1. SrCaYAgSe4 (space group P2/m): PBEsol formation energy -1.6 eV per atom
2. tetragonal Ta2Ru3 (space group I4/mmm): r²SCAN+SOC (remark: doubtful: it includes the strain energy of another functional's geometry) formation energy -0.3 eV per atom
3. tetragonal TiMoCu (space group P4/nmm): PBEsol formation energy -0.2 eV per atom
4. trigonal Rb2Sn2PSb (space group P3m1): MACE-MPA-0 (machine-learned potential) formation energy -0.3 eV per atom
5. tetragonal In2GaAl2P5 (space group I-4m2): optB86b-vdW (remark: doubtful: it includes the strain energy of another functional's geometry) formation energy -0.4 eV per atom
6. cubic MnFe7 (space group Fm-3m): PBEsol (remark: doubtful) formation energy 0.0 eV per atom
7. tetragonal Ni2PdIn (space group P4/mmm): SevenNet-l3i5 (machine-learned potential) formation energy -0.2 eV per atom
8. Al4NP3 (space group Amm2): SCAN+rVV10 (remark: doubtful: it includes the strain energy of another functional's geometry) formation energy -0.7 eV per atom